Computed values

| compound | symmetry | method | calculated band gap Eg [eV] |
|---|---|---|---|
| intermetallic CaMgGa₃ | I4̄m2, no. 119 | DFT-r2SCAN | 0.00 |